Simulation summary

Formula	Symmetry	Case	Theory	Result
Ag2TeS	Cmc21	-	r²SCAN+rVV10	density of states within about 0.2 eV of the Fermi level 0.106 states/eV per atom
Zr3In2Al(110) slab	No. 123	film thickness 6.5 Å	BEEF-vdW	density of states within about 0.2 eV of the Fermi level 1.140 states/eV per atom
Ru3Ir2NiAl2	-	(110) film, about 8 Å thick (on the ordered crystal's own axes), with Cu for the outermost Al	HSE03	density of states within about 0.2 eV of the Fermi level 0.740 states/eV per atom
PtNi2Cu3(0001) slab	No. 166	film thickness 6.3 Å	DFT (PBEsol)	density of states within about 0.2 eV of the Fermi level 0.984 states/eV per atom; largest spin moment on one atom 0.611 μB
HfZr2C3	No. 164	-	TM	density of states within about 0.2 eV of the Fermi level 0.146 states/eV per atom
CaCuAl	Pnma	(100) surface, 14.0 Å film	r²SCAN+D3(BJ)-ATM	density of states within about 0.2 eV of the Fermi level 0.399 states/eV per atom
CaAu2GaAl	No. 129	-	r2SCAN meta-GGA	density of states within about 0.2 eV of the Fermi level 0.403 states/eV per atom
Ag5Al	-	(11-20) film, about 9 Å thick ({110} on the underlying cubic axes)	DFT (PBEsol)	density of states within about 0.2 eV of the Fermi level 0.372 states/eV per atom